First-principles data

r2SCAN+rVV10//rev-vdW-DF2 run on the reaction CH3NH2* → CH3NH* + H* on Al/Rh-terminated RhAl(110) (remark: the same calculation in rev-vdW-DF2 missed its lab check) finished: activation barrier relative to the adsorbed reactant = 1.16 eV, saddle-point energy with respect to the gaseous reactant = 0.01 eV
RPBE//rev-vdW-DF2 run on CH3NC* dissociation to CH2NC* + H* at the (111) surface of molybdenum finished: activation barrier relative to the adsorbed reactant = 0.85 eV
RPBE//rev-vdW-DF2 run on the reaction CHNH* → CNH* + H* on Co/Si-terminated CoSi(100) finished: activation barrier relative to the adsorbed reactant = 0.85 eV
r2SCAN+rVV10//rev-vdW-DF2 run on reaction SiH2I* → SiHI* + H* on Ru/Si-terminated CsCl-type RuSi(110) (remark: the same calculation in rev-vdW-DF2 missed its lab check) finished: activation barrier relative to the adsorbed reactant = 0.80 eV
rev-vdW-DF2 run on dissociation of adsorbed Si2Cl6 into 2 adsorbed SiCl3 on the Si-terminated TaSi2(10-12) surface (remark: this method missed its lab check; a lower path, on which other bonds change too, may exist; DFT didn't follow the whole path) finished: activation barrier relative to the adsorbed reactant = 0.61 eV, saddle-point energy with respect to the gaseous reactant = 0.09 eV
r2SCAN+rVV10//rev-vdW-DF2 run on reaction Rh(acac)(cod)* → Rh(acac)* + cod* on Rh(211) precovered with 11.2 H per nm², 1.78 nm² cell, acac: acetylacetonate, cod: 1,5-cyclooctadiene (remark: the same calculation in rev-vdW-DF2 missed its lab check on clean surfaces' barriers; a lower path may have been missed; only an estimate, as no saddle converged; the slab's lower magnetic state isn't used) finished: activation barrier relative to the adsorbed reactant = 0.91 eV, saddle-point energy with respect to the gaseous reactant = -1.81 eV
RPBE//rev-vdW-DF2 run on reaction Ir(cyclo[CH2CHCHCHCHCH])(EtCp)* → Ir(EtCp)* + cyclo[CH2CHCHCHCHCH]* on Ir(211) (remark: close to its periodic image, so may depend on the cell's size; an earlier saddle may be higher) finished: activation barrier relative to the adsorbed reactant = 0.08 eV
rev-vdW-DF2 run on reaction AlCpI* → Al(Cp)* + I* on Al-terminated Al3Ti(110) (remark: this method missed its lab check; only an estimate, as no saddle converged) finished: activation barrier relative to the adsorbed reactant = 0.29 eV
rev-vdW-DF2 run on the reaction CHNH2* → NH2* + CH* on Al-terminated Al3Ta(110) (remark: this method missed its lab check) finished: activation barrier relative to the adsorbed reactant = 0.68 eV
RPBE//rev-vdW-DF2 run on the reaction SiH(CH3)3* → SiH(CH3)2* + CH3* on Co(0001) (remark: it probably has a faster way to split; the reactant is unbound in this method, so this means little) finished: activation barrier relative to the adsorbed reactant = 2.08 eV
rev-vdW-DF2 run on reaction Ni(CH2CHCH2)(Cp)* → Ni(CH2CHCH)(Cp)* + H* on Ni-terminated δ-Ni2Si(100) (axes b < a < c) (remark: this method missed its lab check) finished: activation barrier relative to the adsorbed reactant = 0.45 eV, saddle-point energy with respect to the gaseous reactant = -2.80 eV
RPBE//rev-vdW-DF2 run on dissociation step *Ti(NH2)Cl4 → *TiCl4 + *NH2 on the (100) facet of TiN terminated by both N and Ti finished: activation barrier relative to the adsorbed reactant = 1.12 eV
RPBE//rev-vdW-DF2 run on reaction Ni(tmeda)Cl2* → NiCl2* + tmeda* on Si-terminated NiSi2(111), tmeda: tetramethylethylenediamine (remark: may be bound too weakly, as this method favours another spin; the path may rise further; a lower path, on which other bonds change too, may exist; it probably has a faster way to split; only an estimate, as no saddle converged) finished: activation barrier relative to the adsorbed reactant = 0.56 eV, saddle-point energy with respect to the gaseous reactant = 0.35 eV
rev-vdW-DF2 run on reaction Ru(Me-amd)2(CO)2* → Ru(Me-amd)(CO)2* + Me-amd* on Al-terminated RuAl(100), Me-amd: N,N'-dimethylacetamidinate (remark: this method missed its lab check; the saddle is mainly another motion than the bond's breaking) finished: activation barrier relative to the adsorbed reactant = 1.00 eV, saddle-point energy with respect to the gaseous reactant = -1.19 eV
optB88-vdW//rev-vdW-DF2 run on the reaction CH3NH* → CH3N* + H* on Si/Ti-terminated Ti5Si3(0001) (remark: the same calculation in rev-vdW-DF2 missed its lab check; the program warned about an electronic state) finished: activation barrier relative to the adsorbed reactant = 0.40 eV
optB88-vdW//rev-vdW-DF2 run on reaction Ru(cymene)(chd)* → Ru(cyclo[C(C(CH3)2)CHCHC(CH3)CHCH])(chd)* + H* on Ru(10-11), chd: 1,3-cyclohexadiene, cymene: p-cymene (remark: the same calculation in rev-vdW-DF2 missed its lab check) finished: activation barrier relative to the adsorbed reactant = 0.40 eV, saddle-point energy with respect to the gaseous reactant = -1.54 eV
rev-vdW-DF2 run on decomposition of adsorbed CH3Br to adsorbed CH3 and adsorbed Br on silicon-terminated TiSi(210) (indexed with b < c < a) (remark: this method missed its lab check) finished: activation barrier relative to the adsorbed reactant = 0.75 eV, saddle-point energy with respect to the gaseous reactant = -0.05 eV
RPBE//rev-vdW-DF2 run on (CH3)3CN ligand loss from Ta((CH3)3CN)(NH3)* to give Ta(NH3)* and (CH3)3CN* on the N-terminated ε-TaN(10-11) surface (remark: the saddle has no imaginary mode on a rigid slab) finished: activation barrier relative to the adsorbed reactant = 1.11 eV
rev-vdW-DF2 run on CH3CH(CH3)O* dissociation to CH3C(CH3)O* + H* at the (110) surface of tungsten (remark: this method missed its lab check) finished: activation barrier relative to the adsorbed reactant = 0.83 eV
rev-vdW-DF2 run on CH3CH(CH3)NCHCNC(CH2)CH2* dissociation to CH3CH(CH2)NCHCNC(CH2)CH2* + H* at the (111) surface of nickel (remark: this method missed its lab check) finished: activation barrier relative to the adsorbed reactant = 0.79 eV
r2SCAN+rVV10//rev-vdW-DF2 run on CH3NCH2* decomposition to CH2NCH2* + H* over Mo/N-terminated β-Mo2N(001) (remark: the same calculation in rev-vdW-DF2 missed its lab check) finished: activation barrier relative to the adsorbed reactant = 0.64 eV, saddle-point energy with respect to the gaseous reactant = -2.03 eV
r2SCAN+rVV10//rev-vdW-DF2 run on HI* dissociation to H* and I* on the Si-terminated Mo3Si(110) surface (remark: the same calculation in rev-vdW-DF2 missed its lab check) finished: activation barrier relative to the adsorbed reactant = 0.12 eV, saddle-point energy with respect to the gaseous reactant = -0.44 eV
optB88-vdW//rev-vdW-DF2 run on elementary step SiH3Br* + * → SiH3* + Br* on Mo5Si3(110) with Si termination (remark: the same calculation in rev-vdW-DF2 missed its lab check; the barrier may be too low, as DFT didn't follow the whole path; it probably has a faster way to split) finished: activation barrier relative to the adsorbed reactant = 0.49 eV, saddle-point energy with respect to the gaseous reactant = -0.74 eV
RPBE//rev-vdW-DF2 run on CHCCHO* dissociation to CHCCO* + H* at the (111) surface of copper finished: activation barrier relative to the adsorbed reactant = 1.09 eV, saddle-point energy with respect to the gaseous reactant = 0.39 eV
optB88-vdW//rev-vdW-DF2 run on loss of one H atom from adsorbed CH2OH to the surface, forming HCHO* and H*, on Si-terminated MoSi2(112) in the tetragonal phase (remark: the same calculation in rev-vdW-DF2 missed its lab check) finished: activation barrier relative to the adsorbed reactant = 1.02 eV
r2SCAN+rVV10//rev-vdW-DF2 run on the reaction acac* → CH3C(O)CHC(CH2)O* + H* on Al/Ir-terminated IrAl(110), acac: acetylacetonate (remark: the same calculation in rev-vdW-DF2 missed its lab check) finished: activation barrier relative to the adsorbed reactant = 0.56 eV
rev-vdW-DF2 run on CCCHCHCC* → CCHCHCC* + C* on Al/Ni-terminated NiAl(110) (remark: this method missed its lab check) finished: activation barrier relative to the adsorbed reactant = 1.82 eV
rev-vdW-DF2 run on the reaction Al(acac)(CH3)* → Al(acac)* + CH3* on Al-terminated θ-CuAl2(001), acac: acetylacetonate (remark: this method missed its lab check) finished: activation barrier relative to the adsorbed reactant = 1.41 eV
rev-vdW-DF2 run on elementary step Al(CH3)3I* → Al(CH3)3* + I* on the Al-terminated (110) surface of γ-TiAl (remark: this method missed its lab check; only an estimate, as no saddle converged) finished: activation barrier relative to the adsorbed reactant = 0.26 eV
RPBE//rev-vdW-DF2 run on reaction CH3CH2CHC* → CH3CHCHC* + H* on Si-terminated ZrSi2(021) (axes c < a < b) finished: activation barrier relative to the adsorbed reactant = 1.12 eV
r2SCAN+rVV10//rev-vdW-DF2 run on the reaction C2H6* → 2 CH3* on Si-terminated NbSi2(10-12) (remark: the same calculation in rev-vdW-DF2 missed its lab check) finished: activation barrier relative to the adsorbed reactant = 2.20 eV, saddle-point energy with respect to the gaseous reactant = 1.98 eV
rev-vdW-DF2 run on surface reaction SiBr3Cl(ads) → SiBr3(ads) + Cl(ads) on C49-TiSi2(021) with Si termination (lattice parameters a < c < b) (remark: this method missed its lab check) finished: activation barrier relative to the adsorbed reactant = 0.51 eV, saddle-point energy with respect to the gaseous reactant = 0.07 eV